In2 Sc3 Zn3 (No. 63) / r²SCAN / volume: 20 Å³ per atom